Calculated properties

ZnSe/In0.25Ga0.75As on GaAs(110) / HSE06 + SOC / hole barrier from the first layer into the second: -1.100 eV / calculated first layer's gap: 2.318 eV / calculated second layer's gap: 0.976 eV
VB on Si(111) / DFT-r2SCAN / interface energy: 1.97 J/m²
interface between Be and GaAs(110) / DFT-r2SCAN / interface energy: 1.73 J/m²
orthorhombic ZrO2(100) on a tetragonal BaHCl(001) substrate / r2SCAN+rVV10 / work of separation: 0.38 J/m² / shortest distance across: 2.71 Å / interface dipole: -0.16 eV
Fm-3m RbF(100) on C2/m Al2O3(100) / r2SCAN+rVV10 with HSE06 band edges / valence offset (film less substrate): -2.26 eV / conduction offset (film less substrate): -1.16 eV
BaZr0.5Sn0.5O3/LaYO3, strained to LaInO3 (001) / a dielectric-dependent hybrid + SOC / hole barrier from the first layer into the second: -0.607 eV / calculated first layer's gap: 6.595 eV / calculated second layer's gap: 6.848 eV
interface between RuAl and β-Ga2O3(100) / DFT-r2SCAN / interface energy: -1.92 J/m²
HfO2(001) (baddeleyite type)–Au(001) interface / r2SCAN+rVV10 with HSE06 band edges / electron barrier: 2.18 eV [experimental value: Au on HfO2: Schottky barrier for electrons 3.7 eV (film, internal photoemission)]
interface between TiNi and SiGe(100) / DFT-r2SCAN / interface energy: -0.27 J/m²
P-3m1 Hf2N2S(0001) on R-3m GaGeTe(0001) / r2SCAN+rVV10 / work of separation: 0.28 J/m² / shortest distance across: 3.49 Å / interface dipole: 0.18 eV
SnS2 on BiI3 / r2SCAN+rVV10 / binding energy: 10.11 meV/Å² / spacing: 3.607 Å / interface dipole: 0.032 eV
CaSn0.25Ti0.75O3/KNbO3, strained to GdScO3 (001) / a dielectric-dependent hybrid + SOC (remark: this method failed a lab check: barrier for electrons) / electron barrier from the first layer into the second: -0.963 eV
interface between Ru2B3 and Ge(100) / r2SCAN with HSE06 band edges (remark: this method failed its lab check) / electron barrier: 0.55 eV / hole barrier: 0.10 eV
Pd in Ti at 600 K / DFT-r2SCAN / free energy of segregation to grain boundaries: -0.324 eV / segregation energy at the deepest site: -0.396 eV / volume added per dissolved atom: -4.194 Å³
4H-SiC covered by amorphous PTaO5 / r2SCAN with hybrid band edges (remark: a learned potential made the glass) / hole barrier: 1.796 eV
interface between Ag3Sb and 3C-SiC(110) / r2SCAN with HSE06 band edges (remark: this method failed its lab check) / electron barrier: 0.47 eV / hole barrier: 1.75 eV
film of cubic NiSi2(111) on tetragonal AgAuF4(112) / r2SCAN+rVV10 with HSE06 band edges (remark: this method failed a lab check: a barrier's change between two metals on one substrate) / electron barrier: 1.17 eV / hole barrier: 1.13 eV
Si covered by amorphous Be0.7In0.3O1.15 / dielectric-dependent PBE0 (remark: a learned potential made the glass; this method failed its lab check) / calculated insulator gap: 4.796 eV
rhombohedral GaGeTe(0001)/cubic Li2Te(111) junction / r2SCAN+rVV10 with HSE06 band edges / valence offset (film less substrate): 0.05 eV / conduction offset (film less substrate): -2.07 eV
monolayer Bi2Se3 on a Bi(0001) electrode / r2SCAN+rVV10 / unrelaxed work of separation: 0.317 J/m² / spacing: 3.028 Å / work function of the contact: 4.334 eV / change of vacuum level on adding the sheet: 0.368 eV
ζ-Fe2N-type Mo2C(111)–Li(110) interface / r2SCAN+rVV10 / work of separation: 2.49 J/m² / work of adhesion (at most twice the metal's surface energy): 1.10 J/m² / contact angle: 0 degrees / spacing: 1.27 Å
tetragonal TeO2(100)/orthorhombic Ba2ZnBi2(010) junction / r2SCAN+rVV10 with HSE06 band edges / valence offset (film less substrate): -2.97 eV / conduction offset (film less substrate): 1.13 eV
TiSi(111)/Si(001) interface with P substituted for Si, areal density 0.56 × 10¹⁴ cm⁻² / DFT-r2SCAN (remark: the reference site may not be converged; an idealized interface; this method failed its lab check) / segregation energy (from the interior of Si): -1.16 eV / segregation energy (from the interior of TiSi): -0.36 eV
NiAs on ZnO(000-1) / r2SCAN with HSE06 band edges (remark: this method failed its lab check) / electron barrier: 0.69 eV / hole barrier: 1.81 eV